Simulation summary

When monoclinic Rb3TbY2Te6 (C2/m) is calculated with r2SCAN+rVV10 shifted to the HSE06 gap, the index of refraction at 589 nm for light polarized perpendicular to the ab-plane is 2.56, the refractive index at 589 nm for light polarized along a is 2.81 and the index of refraction along b at a wavelength of 589 nm is 2.81.